* TiSi2 in Fddd, free-standing 1.24 nm thick (010) film, with a the shortest axis and c the longest, 18 atomic layers, both faces Si-terminated and cut 0.72 Å above the next Ti layer, with 4.9 H atoms/nm² adsorbed in an ordered layer on the top face, 300 K, current along [100], by projection on atomic spheres: DFT-r2SCAN relative contribution of atomic layer 18 from the top (silicon) to the ballistic conductance 2.5 %
* CuBe in Pm-3m, #221, pure shear stress on the (110) plane in the [001] direction: DFT-r2SCAN (remark: past the first instability in r2SCAN) τ_true(γ = 14%) 15.5 GPa, τ_true(γ = 17.5%) 17.6 GPa, τ_true(γ = 21%) 18.5 GPa, τ_true(γ = 24.5%) 18.5 GPa, τ_true(γ = 28%) 17.9 GPa
* amorphous mixed oxide of indium, gallium and zinc in the atomic proportions 2:1:3, O atom (neighbours Ga at 1.86 Å (which has 4 O), Zn at 1.98 Å (4 O), Zn at 2.06 Å (4 O), In at 2.25 Å (6 O)), quenched structure 6, no defects: LAK ΔSCF on r²SCAN geometries (remark: not checked against measurements; a learned potential made the glass) O 1s core-level binding energy shift relative to the O average in the defect-free film 0.57 eV
* amorphous Ga-Zn oxide (Ga:Zn = 1:2), H atom (neighbours Ga at 1.65 Å (which has 3 O), Zn at 1.94 Å (3 O); nearest O at 2.70 and 2.75 Å) at an O vacancy holding one H (charge 0; as H on metal; the missing O was bonded to 1 Ga and 3 Zn; nearest metals Zn at 1.7 Å, Zn at 2.0 Å, Zn at 2.1 Å, Ga at 2.2 Å and Zn at 3.3 Å): LAK on r²SCAN geometries (remark: a learned potential made the glass; this form is never the stable one in HSE06) atomic s spin population ρs in the PAW sphere 0.018 electrons
* hydrogen loss from adsorbed CHC (CHC* → C2* + H*) on the Mo/Si-terminated (110) slab of tetragonal MoSi2: optB88-vdW//rev-vdW-DF2 (remark: not checked against measurements) energy change of the surface reaction, each species adsorbed on its own 0.19 eV
* amorphous mixed oxide of indium, gallium and zinc in the atomic proportions 1:3:6, O atom (bonded to 4 Zn; 2.49 Å from the defect) at an O vacancy with one H 2.5 Å away (charge -1; as H on metal; the missing O was bonded to 1 Ga and 2 Zn; the metals nearest to the vacant site are Zn at 1.3 Å, Ga at 1.7 Å, Ga at 2.8 Å, Zn at 2.9 Å and Zn at 3.4 Å): DFT-r2SCAN (remark: not checked against measurements; a learned potential made the glass; metals trap two of the electrons, and in HSE06 such forms are almost never as stable as charge +1; without the cell's charged background, about 0.2 eV higher per unit of positive charge; with the core hole its sign may differ) initial-state O 1s binding energy relative to the average for oxygen in the defect-free film -0.11 eV, initial-state chemical shift of the O 1s XPS binding energy from the same atom's defect-free value -0.11 eV
* α-cristobalite SiO2(101) with 4.9 single silanols per nm², Hf atom (in C8H20HfN2; bonded to 2 N, and to 2 O of the surface) of the adsorbed product of the step O-Hf(NEt2)3* + H → O-Hf(NEt2)2* + HNEt2 (earlier: Hf(NEt2)4 binds at O-H and loses NEt2 as HNEt2), coverage 0.61 per nm²: r²SCAN ΔSCF on r²SCAN+rVV10 geometries (remark: its lab check passed, but had no case like this; its calibration, in a metal, may not carry over; the product may have lower forms; about the mean of a spin-split line; less sure for a transition metal in a compound) Hf 4f7/2 BE (vs. E_vac of the adsorbate-free surface, one-point calibration to experiment) 20.46 eV
* reaction Cu(hfac)(vtms)(g) + 8 O3(g) + 5/2 H2(g) → Cu(s) + vtms(g) + 5 CO2(g) + 8 O2(g) + 6 HF(g), hfac: hexafluoroacetylacetonate, vtms: vinyltrimethylsilane, SiC5H12: optB88-vdW//rev-vdW-DF2 (remark: this method missed its lab check, putting depositions too far uphill) electronic reaction energy ΔEr -30.10 eV, ΔG_rxn (200 °C, each gas at 1 bar) -36.02 eV, ΔG_rxn (300 °C, each gas at 1 bar) -37.31 eV, ΔG_rxn (400 °C, each gas at 1 bar) -38.59 eV
* anatase TiO2 (I41/amd) containing 1.8×10²¹ cm⁻³ substitutional Hf on Ti sites (6.25% site fraction), ordered array of charge-neutral dopants, undoped r2SCAN cell parameters, dopant point group -42m: DFT-r2SCAN (remark: not checked against measurements) ⟨dNN⟩ around Hf 2.031 Å, d_min(Hf–NN) 2.004 Å, maximum nearest-neighbour distance of Hf 2.086 Å, Hf offset from the regular lattice position 0.00 Å, mean NN distance dNN of the replaced atom (undoped host) 1.951 Å
* layer of (100)-oriented o-Hf0.5Zr0.5O2 with an amorphous SiO2 underlayer, O vacancy with added 2 H (charge +4; 0.7 Å into the amorphous SiO2 from the interface; nearest its centre are O at 1.1 Å, Si at 1.5 Å and O at 1.6 Å) in a stack: PBEsol on HSE06 geometries (remark: atoms' shifts narrowly missed their lab check; one small model of the interface; the alloy is an ordered stand-in; the passivant doesn't stay bonded at the defect) defect-induced initial-state O 1s CLS of a single atom at 2.7 Å from the centre of the defect 3.30 eV, defect-induced initial-state Si 2p CLS of a single atom at 3.0 Å from the centre of the defect 1.87 eV, defect-induced initial-state O 1s CLS of a single atom at 3.1 Å from the centre of the defect 1.15 eV, defect-induced initial-state O 1s CLS of a single atom at 3.5 Å from the centre of the defect 1.44 eV, defect-induced initial-state Hf 4f CLS of a single atom at 3.7 Å from the centre of the defect 1.36 eV, defect-induced initial-state Si 2p CLS of a single atom at 3.9 Å from the centre of the defect 1.42 eV
* wurtzite cadmium selenide, Ni_Cd: DFT-HSE06 Ni–Se nearest-neighbour bond length for charge 0 2.45 Å, Ni off-site displacement, q = 0 0.10 Å
* [Ti(C2H8O7P2)(OH)2(H2O)2]²⁺ dissolved in water, octahedral, singlet, ligand bound by 2 phosphoryl O, protonated at alcohol O and phosphoryl O ×4; ligand, in any protonation state: 1-hydroxyethane-1,1-diphosphonate: B3LYP-D4/C-PCM with no outer waters harmonic wavenumber of the highest-frequency mode 3806 cm^-1
* ZnO (zinc oxide), Ga_Zn–Cu_Zn, charge 0, atom: Ga with 4 O at 1.83 to 1.89 Å, part of the defect: PBEsol ΔSCF on r²SCAN geometries (remark: such values missed their lab check, which had only other elements) Ga 2p core-level shift with respect to Ga_Zn in the +1 charge state -0.56 eV
* amorphous Ga2O3, O atom (bonded to 4 Ga at 1.84 to 2.10 Å), defect-free, quenched sample 6: HSE06 on r²SCAN geometries (remark: such values missed their lab check; a learned potential made the glass) ¹⁷O C_Q -3.04 MHz
* TiAl in P4/mmm, L10 structure, in tension along [100], other stresses relaxed: DFT-r2SCAN (remark: run without spin, though a magnetic state lies lower at the highest stress; past the first instability in r2SCAN) σ_true (tension, ε = 15%) 17.0 GPa, σ_true (tension, ε = 17.5%) 17.6 GPa
* a-HfO2 on monolayer WSe2, O atom (bonded to 1 Se at 1.72 Å and 1 Hf at 2.12 Å with an angle of 155°; 0.0 Å from the defect's centre; 0.3 Å into the amorphous HfO2 from the interface) at an O dangling bond (backed by one Hf) (charge +1; 0.3 Å into the amorphous HfO2 from the interface) in a stack: HSE06 on HSE06+D3(BJ) geometries (remark: one small model of the interface; includes a wider rearrangement of the stack; atoms move off their sites) IAO partial charge on O in the ground state -0.78 e
* gaseous InH3(PMe3), name: trihydrido(trimethylphosphine)indium: binary-encounter-Bethe (BEB) theory on G0W0 levels//ωB97X-D3(BJ) (remark: not checked against measurements) electron-impact total ionization cross section (TICS) at 10 eV 0.291 Å², electron-impact total ionization cross section (TICS) at 12 eV 1.47 Å², electron-impact total ionization cross section (TICS) at 15 eV 3.49 Å², electron-impact total ionization cross section (TICS) at 20 eV 7.79 Å², electron-impact total ionization cross section (TICS) at 30 eV 13.8 Å², electron-impact total ionization cross section (TICS) at 50 eV 18.3 Å²
* reaction H2O* + O* → 2 OH* on Al/Co-terminated CoAl(110) precovered with 6.6 AlCl per nm², 0.91 nm² of surface per periodic cell: harmonic transition-state theory on rev-vdW-DF2 (remark: this method missed its lab check on clean surfaces' barriers; an adsorbed state may be short-lived) log10(kf/s⁻¹) at 200 °C, per site at unit coverages 11.3, log10(kf/s⁻¹) at 300 °C, per site at unit coverages 11.4, log10(kf/s⁻¹) at 400 °C, per site at unit coverages 11.5
* interstitial oxygen near the interfaces of SiO2 on the polar basal faces of 4H-SiC, 0.6 Å deep in amorphous SiO2, counted from interface 2 (C face (000-1) of 4H-SiC), coordinated by 2 Si at charge 0, by 2 Si at charge -2: DFT-r2SCAN (remark: one site in one model; a metastable level in HSE06; includes a wider rearrangement of the stack; its rebonding leaves an atom further out short of a bond; the defect moves or rebonds away from this site; not converged with the cell's size; the same calculation in HSE06 missed its lab check) position of the -1/-2 charge transition level relative to the valence-band maximum of 4H-SiC 2.13 eV
* amorphous In-Ga-Zn oxide (In:Ga:Zn = 2:3:1), O atom (bonded to 2 In and 2 Ga; 3.11 Å from the defect) at an O vacancy (charge +2; the missing O was bonded to 2 In and 2 Zn; nearest metals In at 1.8 Å, Zn at 2.0 Å, Zn at 2.3 Å, In at 3.0 Å and Ga at 3.3 Å): HSE06 on r²SCAN geometries (remark: such values missed their lab check; a learned potential made the glass) ¹⁷O C_Q 2.67 MHz
* Si0.5Ge0.5 biaxially strained to match the underlying Si(001) substrate, Si atom (bonded to 2 Si at 2.33 Å and 2 Ge at 2.38 to 2.39 Å; 2.7 Å from the defect's centre; 7.8 Å into the Si0.5Ge0.5 from the interface) at interstitial H (charge -1; 7.5 Å into the Si0.5Ge0.5 from the interface) in a stack: DFT-HSE06 (remark: one small model of the interface) IAO partial charge on Si in the ground state 0.04 e
* Ti on W's site in free-standing monolayer 2H-WTe2: r²SCAN+rVV10 (remark: such values missed their lab check) (+/0) CTL above the VBM -0.16 eV, (+/0) CTL below the CBM 1.34 eV, Fermi-level position of the +1/0 charge-state transition, with the vacuum level as zero -5.04 eV, (0/−) CTL above the VBM 0.46 eV, (0/−) CTL below the CBM 0.71 eV, Fermi-level position of the 0/-1 charge-state transition, with the vacuum level as zero -4.42 eV
* amorphous CaMgSi2O6 network, one He atom, most stable site in a single supercell, center 2.6 Å from the nearest unperturbed host atom, shortest guest–host distance d(He–O) = 2.65 Å: PBE0-D3(BJ) on r²SCAN+rVV10 geometries (remark: not checked against measurements; a learned potential made the glass) solution energy (relative to the free gas, negative if bound) 0.01 eV
* Co(tmeda)Cl2 adsorbed on Si-terminated CoSi2(111) precovered with 8.1 H per nm², 1.49 nm² cell, tmeda: tetramethylethylenediamine: rev-vdW-DF2 (remark: this method missed its lab check on clean surfaces; an adsorbed state may be short-lived; it may split as it lands; the layer has a lower arrangement that the search missed) adsorption energy ΔE_ads (exothermic negative) -2.48 eV